Calculated properties

1. MoB in I41/amd: HSE06 (remark: not checked against measurements) A_FS (sum of spin-up and spin-down) 29.0 Å⁻², ⟨v_F⟩ 7.47 ×10⁵ m/s, DOS at E_F 0.268 states/(eV atom)